DFT results

crystal & symmetry & theory & volume [Å³/atom] \\
\hline
In3AlAsSb3 & Cm & PET-MAD-S 1.6 (machine-learned potential) & 31.9 \\
intermetallic Ba$_4$SrAu & P2$_1$/m & r²SCAN & 54.3 \\
intermetallic Ni$_3$Fe$_5$ & Cmmm & PBEsol & 10.8 \\
intermetallic Ta$_5$TiIn$_2$ & I4/mmm & r²SCAN+rVV10+SOC & 18.3 \\
MgCd$_3$HgSeTe$_4$ & P1 & PET-OMat-S+D3(BJ) (machine-learned potential) & 33.0 \\
VWMoRu & F-43m & r²SCAN & 14.6 \\
Mg$_2$Cd$_4$S$_2$TeSe$_3$ & C2 & LDA & 21.3 \\
Ga$_5$P$_2$AsSb$_2$ & Imm2 & PBEsol & 23.8 \\
Pd4Sn & Fdd2 & r²SCAN & 16.0 \\
ScWN3 & P21/m & MACE-MPA-0 (machine-learned potential) & 13.8 \\
InAl$_3$P$_3$As & Pm & PET-OMat-S (machine-learned potential) & 22.8 \\
RhAsP & P2$_1$/c & r²SCAN & 16.3 \\